According to hybrid DFT (HSE06), the Sn-on-Ga or Sn-on-In substitutional defect at the interface of In0.5Ga0.5P on (001) GaAs (1.56×10¹⁴/cm²) has a relative energy (Ga site in bulk-like GaAs vs. main interface site) of 0.06 eV, an energy with respect to the main interfacial site when substituting for gallium in the fourth atomic layer of GaAs of 0.01 eV, an energy difference ΔE (Ga site in the 2nd GaAs atomic plane minus main interfacial site) of 0.00 eV and a relative energy (Ga site in bulk-like In0.5Ga0.5P vs. main interface site) of 0.12 eV. At the hybrid DFT (HSE06) level, interstitial lithium at an abrupt SiO2/Si(001) interface (1.69×10¹⁴/cm²) (remark: energies inside the insulator are largely the cost of charging the slab; a lone dopant may differ; an idealized interface; this method failed its lab check) shows a ΔE (interstitial in Si bulk minus main interface site) of 0.88 eV and an energy of an interstitial at the interface relative to the main interface site of -0.01 eV. According to DFT (r2SCAN), an interfacial Fe impurity occupying the Al, Ga or In site in the In0.5Al0.5P-on-In0.5Ga0.5P(001) heterostructure (1.55×10¹⁴/cm²) has a relative energy when substituting for Al in the first In0.5Al0.5P atomic layer (main interface site = 0) of 0.05 eV, a relative energy (In site in bulk-like In0.5Al0.5P vs. main interface site) of 0.13 eV and a relative energy (Al site in bulk-like In0.5Al0.5P vs. main interface site) of 0.07 eV. According to hybrid DFT (HSE06), the Ge/Si0.25Ge0.75(001) heterojunction with an interfacial Ge or Si atom replaced by N (1.59×10¹⁴/cm²) (remark: another sort of site lies lower; the alloy is an ordered stand-in) has a relative energy (Ge site in bulk-like Si0.25Ge0.75 vs. main interface site) of 0.00 eV, an energy of an interstitial at the interface relative to the main interface site of -1.05 eV, an energy difference ΔE (Ge site in the 2nd Si0.25Ge0.75 atomic plane minus main interfacial site) of 0.02 eV, a relative energy when substituting for Ge in the first Si0.25Ge0.75 atomic layer (main interface site = 0) of 0.00 eV and an E(Ge site, interior of Ge) − E(main interface site) of 0.15 eV. At the hybrid DFT (HSE06) level, Pt in place of W at the interface of WSi2(110) on Si(111) (1.95×10¹⁴ per cm²) (remark: another sort of site lies lower; the contact is strongly strained; a lone dopant may differ; an idealized interface; the same calculation in r2SCAN failed its lab check) shows a relative energy when substituting for Si in the first WSi2 atomic layer (main interface site = 0) of -1.14 eV, an energy difference ΔE (W site in the 2nd WSi2 atomic plane minus main interfacial site) of 0.00 eV and a relative energy (W site in bulk-like WSi2 vs. main interface site) of 1.88 eV. At the hybrid DFT (HSE06) level, interstitial nickel at a graded SiO2/Si(001) interface (1.69×10¹⁴/cm²) (remark: energies inside the insulator are largely the cost of charging the slab; an idealized interface; this method failed its lab check) shows a ΔE (interstitial in Si bulk minus main interface site) of 0.18 eV and an energy of an interstitial at the interface relative to the main interface site of 0.00 eV. At the DFT (r2SCAN) level, SiO2/Si(001) interface with La substituted for Si, modeled with a dimer (1.69×10¹⁴/cm²) (remark: energies inside the insulator are largely the cost of charging the slab; a lone dopant may differ; an idealized interface; this method failed its lab check) shows an E(Si site, interior of Si) − E(main interface site) of 2.53 eV, an energy at the substitutional site in the sixth Si atomic layer relative to the main interface site of 2.53 eV, an E(Si site, 3rd atomic layer of Si) − E(main interface site) of 2.52 eV, an E(X_Si, interface) − E(X, main interface site) of 1.10 eV, a relative energy when substituting for Si in the first Si atomic layer (main interface site = 0) of 0.00 eV and an energy of the interstitial configuration in the interior of the SiO2 layer, measured from the primary interface site of 2.60 eV. According to DFT (r2SCAN), Si(111)/Y3Si5(0001) heterointerface with N atoms occupying Si sites (1.3×10¹⁴/cm²) (remark: another sort of site lies lower; a lone dopant may differ; an idealized interface; this method failed its lab check) has a ΔE (interstitial in Si bulk minus main interface site) of 1.76 eV, an E(Si site, interior of Si) − E(main interface site) of 1.81 eV, an energy at the substitutional site in the sixth Si atomic layer relative to the main interface site of 1.74 eV, an E(Si site, 3rd atomic layer of Si) − E(main interface site) of 1.50 eV, a relative energy when substituting for Si in the first Si atomic layer (main interface site = 0) of 1.65 eV and an energy of an interstitial at the interface relative to the main interface site of -1.03 eV. According to DFT (r2SCAN), interfacial fluorine interstitial in the CoSi2(001)/Si0.5Ge0.5(001) contact (1.62×10¹⁴/cm²) (remark: another sort of site lies lower; the contact is strongly strained; a lone dopant may differ; an idealized interface; this method failed its lab check) has an energy of the interstitial configuration in the interior of the Si0.5Ge0.5 layer, measured from the primary interface site of 1.33 eV, a relative energy when substituting for Ge in the first Si0.5Ge0.5 atomic layer (main interface site = 0) of -0.02 eV, an energy of an interstitial at the interface relative to the main interface site of 0.00 eV, an energy of the interstitial configuration in the interior of the CoSi2 layer, measured from the primary interface site of 2.40 eV and a relative energy (Co site in bulk-like CoSi2 vs. main interface site) of 1.38 eV. At the DFT (r2SCAN) level, Se_(Ge,Si) at the C49-TiSi2(010)/Si0.5Ge0.5(001) interface (1.62×10¹⁴/cm²) (remark: a lone dopant may differ; an idealized interface; this method failed its lab check) shows an E_bulk − E_interface for a substitutional dopant on the Si site of C49-TiSi2, with E_interface taken at the main interface site of 2.63 eV. According to DFT (r2SCAN), Zn in place of Ge or Si at the interface of Si0.75Ge0.25 on Si(110) (1.19×10¹⁴ per cm²) (remark: the alloy is an ordered stand-in) has an energy difference ΔE (Ge site in the 2nd Si0.75Ge0.25 atomic plane minus main interfacial site) of 0.05 eV, a relative energy (Ge site in bulk-like Si0.75Ge0.25 vs. main interface site) of 0.02 eV and a relative energy (Si site in bulk-like Si0.75Ge0.25 vs. main interface site) of -0.04 eV. According to DFT (r2SCAN), B replacing Ge or Si at the interface between Ge and the Si(111) substrate (1.95×10¹⁴/cm²) has an E(Si site, interior of Si) − E(main interface site) of 0.48 eV, an energy at the substitutional site in the sixth Si atomic layer relative to the main interface site of 0.44 eV, an E(Si site, 3rd atomic layer of Si) − E(main interface site) of 0.36 eV, an energy difference ΔE (substitutional site in the 2nd Si atomic plane minus main interfacial site) of 0.22 eV, a relative energy when substituting for Si in the first Si atomic layer (main interface site = 0) of 0.24 eV and a relative energy when substituting for Ge in the first Ge atomic layer (main interface site = 0) of 0.00 eV. According to DFT (r2SCAN), platinum contact on beta-phase Ga2O3, Pt(110)/β-Ga2O3(100), with germanium on the gallium site at the interface (1.89×10¹⁴/cm²) (remark: a lone dopant may differ; an idealized interface; this method failed its lab check on Si and Ge) has a −E_seg for a dopant on the Ga site in bulk β-Ga2O3, with E_seg = E(main interface site) − E(bulk) of 1.11 eV, an E_rel vs. main interface site, impurity substituting for gallium in the sixth monolayer of β-Ga2O3 of 1.06 eV, a substitutional site energy on the Ga site in the fourth atomic layer of β-Ga2O3, relative to the main interface site of 0.54 eV, a substitutional impurity energy on the Ga site in the second atomic layer of β-Ga2O3, relative to the main interface site of 0.28 eV and a ΔE(X_Ga, 1st atomic layer of β-Ga2O3) vs. main interface site of 0.00 eV. According to DFT (r2SCAN), Si(111)/TiSi(001) heterointerface with Ge atoms occupying Si sites (1.95×10¹⁴/cm²) (remark: the contact is strongly strained; an idealized interface; this method failed its lab check) has a relative energy (Si site in bulk-like TiSi vs. main interface site) of 0.31 eV. According to hybrid DFT (HSE06), sulfur substituted for germanium or silicon at the interface of Si0.5Ge0.5 grown on Si(001) (1.69×10¹⁴/cm²) (remark: the alloy is an ordered stand-in) has an E(Si site, interior of Si) − E(main interface site) of 0.04 eV, a relative energy when substituting for Si in the first Si atomic layer (main interface site = 0) of 0.02 eV, an energy difference ΔE (Ge site in the 2nd Si0.5Ge0.5 atomic plane minus main interfacial site) of 0.00 eV and a relative energy (Ge site in bulk-like Si0.5Ge0.5 vs. main interface site) of 0.04 eV. At the hybrid DFT (HSE06) level, Mg substituting for Ga at the Pd(001)/GaN(0001) interface (1.42×10¹⁴/cm²) (remark: a lone dopant may differ; an idealized interface; the same calculation in r2SCAN failed its lab check on Si and Ge) shows a relative energy (Ga site in bulk-like GaN vs. main interface site) of 1.12 eV, an energy relative to the main interface site (Ga site, third atomic layer of GaN) of 0.14 eV and a relative energy when substituting for Ga in the first GaN atomic layer (main interface site = 0) of 0.00 eV. At the DFT (r2SCAN) level, Pt in place of Mo at the interface of MoSi2(001) on Si(110) (1.59×10¹⁴ per cm²) (remark: the contact is strongly strained; a lone dopant may differ; an idealized interface; this method failed its lab check) shows an E(Si site, interior of Si) − E(main interface site) of 1.37 eV, an energy difference ΔE (substitutional site in the 2nd Si atomic plane minus main interfacial site) of -0.03 eV, an energy difference ΔE (Mo site in the 2nd MoSi2 atomic plane minus main interfacial site) of 0.00 eV and a relative energy (Mo site in bulk-like MoSi2 vs. main interface site) of 1.33 eV. According to DFT (r2SCAN), Cl as an interstitial at the interface of Ti(0001) on 4H-SiC(0001) (3.05×10¹⁴ per cm²) (remark: the contact is strongly strained; a lone dopant may differ; an idealized interface; this method failed its lab check on Si and Ge) has a ΔE of the interstitial in bulk 4H-SiC, referenced to the main interface site of 10.21 eV, an energy of an interstitial at the interface relative to the main interface site of 0.00 eV and a ΔE (interstitial in Ti bulk minus main interface site) of 0.21 eV. At the hybrid DFT (HSE06) level, Sb in place of Si at the interface of WSi2(110) on Si(111) (1.95×10¹⁴ per cm²) (remark: a nearly equal site gives another shift; the contact is strongly strained; an idealized interface; the same calculation in r2SCAN failed its lab check) shows an E(Si site, interior of Si) − E(main interface site) of 0.71 eV, an E(Si site, 3rd atomic layer of Si) − E(main interface site) of 0.29 eV, an energy difference ΔE (substitutional site in the 2nd Si atomic plane minus main interfacial site) of 0.00 eV, a relative energy when substituting for Si in the first Si atomic layer (main interface site = 0) of 0.14 eV and a relative energy (Si site in bulk-like WSi2 vs. main interface site) of 2.67 eV. At the DFT (r2SCAN) level, the B-on-Al or B-on-Ga substitutional defect at the interface of AlN on (0001) GaN (2.85×10¹⁴/cm²) shows a relative energy (Ga site in bulk-like GaN vs. main interface site) of 0.00 eV, an energy to move the impurity from the main interface site to the Ga site in the fifth GaN atomic layer of 0.00 eV, an energy relative to the main interface site (Ga site, third atomic layer of GaN) of 0.00 eV, a relative energy when substituting for Ga in the first GaN atomic layer (main interface site = 0) of 0.00 eV, an energy difference ΔE (Al site in the 2nd AlN atomic plane minus main interfacial site) of 0.12 eV and a relative energy (Al site in bulk-like AlN vs. main interface site) of 0.14 eV. According to hybrid DFT (HSE06), PtSi(001)/Si(001) interface with P substituted for Si (0.84×10¹⁴/cm²) (remark: an idealized interface; the same calculation in r2SCAN failed its lab check) has an E(Si site, interior of Si) − E(main interface site) of 0.98 eV, an E(Si site, 3rd atomic layer of Si) − E(main interface site) of 0.15 eV, an energy difference ΔE (substitutional site in the 2nd Si atomic plane minus main interfacial site) of 0.03 eV, a relative energy when substituting for Si in the first Si atomic layer (main interface site = 0) of 0.00 eV and a relative energy (Si site in bulk-like PtSi vs. main interface site) of 2.02 eV. According to DFT (r2SCAN), the Hf-on-Ge or Hf-on-Si substitutional defect at the interface of SiO2 on (001) Si0.75Ge0.25 (1.66×10¹⁴/cm²) (remark: energies inside the oxide are probably several eV too high; a lone dopant may differ; an idealized interface; this method failed its lab check) has a relative energy (Si site in bulk-like Si0.75Ge0.25 vs. main interface site) of 3.55 eV, a ΔE (replacing Si in Si0.75Ge0.25 atomic layer 6, with respect to the main interface site) of 3.50 eV, an energy relative to the main interface site (Ge site, third atomic layer of Si0.75Ge0.25) of 3.40 eV, a relative energy when substituting for Si in the first Si0.75Ge0.25 atomic layer (main interface site = 0) of 1.21 eV, an E(X_Si, interface) − E(X, main interface site) of 0.00 eV and a relative energy (Si site in bulk-like SiO2 vs. main interface site) of 0.01 eV. At the DFT (r2SCAN) level, Al substituting for Si at the C49-TiSi2(021)/Si(110) interface (1.19×10¹⁴/cm²) (remark: the contact is strongly strained; an idealized interface; this method failed its lab check) shows an E(Si site, interior of Si) − E(main interface site) of 1.18 eV, a relative energy when substituting for Si in the 5th Si atomic layer (main interface site = 0) of 1.06 eV, an E(Si site, 3rd atomic layer of Si) − E(main interface site) of 0.82 eV, a relative energy when substituting for Si in the first Si atomic layer (main interface site = 0) of 0.00 eV, a substitutional site energy on the Si site in the fourth atomic layer of C49-TiSi2, relative to the main interface site of 0.10 eV and an E_bulk − E_interface for a substitutional dopant on the Si site of C49-TiSi2, with E_interface taken at the main interface site of 0.04 eV. At the hybrid DFT (HSE06) level, Si(001)/Ti5Si3(10-11) heterointerface with Ge atoms occupying Si sites (1.69×10¹⁴/cm²) (remark: the contact is strongly strained; an idealized interface; the same calculation in r2SCAN failed its lab check) shows an E(Si site, interior of Si) − E(main interface site) of 0.04 eV, an E(Si site, 3rd atomic layer of Si) − E(main interface site) of 0.00 eV, an energy difference ΔE (substitutional site in the 2nd Si atomic plane minus main interfacial site) of 0.04 eV and a relative energy (Si site in bulk-like Ti5Si3 vs. main interface site) of 0.20 eV. At the hybrid DFT (HSE06) level, Si(111)/MoSi2(110) heterointerface with Bi atoms occupying Si sites (1.95×10¹⁴/cm²) (remark: the contact is strongly strained; a lone dopant may differ; an idealized interface; the same calculation in r2SCAN failed its lab check) shows an E(Si site, interior of Si) − E(main interface site) of 1.08 eV, an E(Si site, 3rd atomic layer of Si) − E(main interface site) of 0.89 eV, a relative energy when substituting for Si in the first MoSi2 atomic layer (main interface site = 0) of 0.00 eV and a relative energy (Si site in bulk-like MoSi2 vs. main interface site) of 3.84 eV. According to DFT (r2SCAN), interstitial sodium at a graded SiO2/Si(110) interface (1.59×10¹⁴/cm²) (remark: energies inside the insulator are largely the cost of charging the slab; an idealized interface; this method failed its lab check) has a ΔE (interstitial in Si bulk minus main interface site) of 2.37 eV, an energy of an interstitial at the interface relative to the main interface site of 0.00 eV and an energy of the interstitial configuration in the interior of the SiO2 layer, measured from the primary interface site of 1.17 eV. According to hybrid DFT (HSE06), nitrogen occupying the germanium site at the interface of GaAs grown on (110)-oriented germanium (1.46×10¹⁴/cm²) has an E(Ge site, interior of Ge) − E(main interface site) of 0.33 eV and a relative energy when substituting for Ge in the first Ge atomic layer (main interface site = 0) of 0.00 eV. At the DFT (r2SCAN) level, Si(001)/MoSi2(110) heterointerface with Se atoms occupying Si sites (1.12×10¹⁴/cm²) (remark: an idealized interface; this method failed its lab check) shows an E(Si site, interior of Si) − E(main interface site) of 2.14 eV, a substitutional impurity energy in the seventh atomic plane of silicon, referenced to the principal interface site of 1.98 eV, an E(Si site, 3rd atomic layer of Si) − E(main interface site) of 0.00 eV, a relative energy when substituting for Si in the first Si atomic layer (main interface site = 0) of 0.46 eV and a relative energy (Si site in bulk-like MoSi2 vs. main interface site) of 2.79 eV. At the hybrid DFT (HSE06) level, Na as an interstitial at the interface of Si0.5Ge0.5 on Si(111) (1.95×10¹⁴ per cm²) (remark: the alloy is an ordered stand-in) shows a ΔE (interstitial in Si bulk minus main interface site) of 0.23 eV, an energy of an interstitial at the interface relative to the main interface site of 0.00 eV and an energy of the interstitial configuration in the interior of the Si0.5Ge0.5 layer, measured from the primary interface site of 0.02 eV. At the hybrid DFT (HSE06) level, B in place of Ge at the interface of NiGe(212) on Ge(001) (1.55×10¹⁴ per cm²) (remark: the contact is strongly strained; this method puts another site lower; an idealized interface; the same calculation in r2SCAN failed its lab check) shows an E(Ge site, interior of Ge) − E(main interface site) of 0.22 eV, an E(Ge site, 3rd atomic layer of Ge) − E(main interface site) of -0.14 eV, an energy difference ΔE (substitutional site in the 2nd Ge atomic plane minus main interfacial site) of -0.17 eV, an energy difference ΔE (Ge site in the 2nd NiGe atomic plane minus main interfacial site) of 0.00 eV and a relative energy (Ge site in bulk-like NiGe vs. main interface site) of 0.62 eV. At the DFT (r2SCAN) level, Ge(001)/TiGe2(010) heterointerface with As atoms occupying Ge sites (1.24×10¹⁴/cm²) (remark: the contact is strongly strained; an idealized interface; this method failed its lab check) shows an E(Ge site, interior of Ge) − E(main interface site) of 1.22 eV, a substitutional impurity energy in the seventh atomic plane of germanium, referenced to the principal interface site of 1.01 eV, an E(Ge site, 3rd atomic layer of Ge) − E(main interface site) of 0.52 eV, a relative energy when substituting for Ge in the first Ge atomic layer (main interface site = 0) of 0.14 eV, a relative energy when substituting for Ge in the first TiGe2 atomic layer (main interface site = 0) of 0.00 eV and an energy difference ΔE (Ge site in the 2nd TiGe2 atomic plane minus main interfacial site) of 0.05 eV. According to hybrid DFT (HSE06), Se in place of Si at the interface of SiO2 on Si(110), graded model (1.59×10¹⁴ per cm²) (remark: another sort of site lies lower; energies inside the oxide are probably several eV too high; a lone dopant may differ; an idealized interface; this method failed its lab check) has an E(Si site, interior of Si) − E(main interface site) of 1.31 eV, a relative energy when substituting for Si in the first Si atomic layer (main interface site = 0) of 0.00 eV, an E(X_O, interface) − E(X, main interface site) of -1.67 eV and a relative energy (Si site in bulk-like SiO2 vs. main interface site) of 7.98 eV.